PET-MAD-S 1.6 (machine-learned potential) gives MoRe3S4Te4 in R3m a lowest Γ-point phonon frequency excluding acoustic modes (imaginary reported as negative) of 95.07 1/cm.
DFT-LDA predicts that trigonal YInN₂ in P3m1 has a D_calc of 5.980 g/cm³, a mean nearest-neighbor separation of 2.168 Å, a cell parameter a of 3.691 Å, a lattice constant c of 5.454 Å and a ⟨d⟩ from the Y site to its 4 NNs of 2.216 Å.